DFT results

When one CH4 molecule in low-density amorphous SiO2 network is calculated with PBE0-D3(BJ) on r²SCAN+rVV10 geometries (remark: not checked against measurements; the glass is a bond-switching model), the median of ETS − E_gas for permeation over 5 cells (TS: highest point of the easiest path through the glass, gas: free-gas reference state) is 0.09 eV and the diffusion energy barrier ΔE_diff (top of the easiest pathway through the glass, with the lowest-energy site as zero), median value for 5 cells is 0.45 eV.